FePdP (space group P4/nmm), (100) surface, 7.2 Å film
functional: r²SCAN+rVV10
surface energy σ: 1.58 J m-2

FeCoPdNi (space group P4mm)
functional: GAM
N(E) within ~0.4 eV of E_F: 1.097 states/eV per atom
spin polarization around the Fermi energy: -74.05 %
largest on-site spin moment: 3.019 Bohr magnetons